Calculated properties

According to r2SCAN meta-GGA, Fe4SnV (F-43m, cubic) has a size of the spin moment per vanadium atom with spin-orbit interaction included of 2.17 Bohr magnetons, a size of the spin moment per iron atom with spin-orbit interaction included of 2.81 Bohr magnetons and a total m_s (with SOC) of 8.59 μB per formula unit. At the r²SCAN+U level, CoGa3Li3O8 (R-3m, rhombohedral) shows a size of the Co NMR quadrupolar coupling C_Q of 151 MHz, a maximum cobalt nuclear quadrupole resonance (NQR) frequency of 32.4 MHz, a V_zz at the Ga nucleus of 3.19 ×10²¹ V/m², an asymmetry parameter of the electric field gradient at Ga of 0.09, a size of the Ga NMR quadrupolar coupling C_Q of 13.2 MHz and a maximum gallium nuclear quadrupole resonance (NQR) frequency of 6.61 MHz. At the r2SCAN meta-GGA level, PS2Y4 (C2/m, monoclinic) shows a density of states at the Fermi energy of 0.44 per eV per atom. According to r2SCAN meta-GGA, Li2MoO6Te (P21/c, monoclinic) has a ΔH_f of -1.93 eV/atom.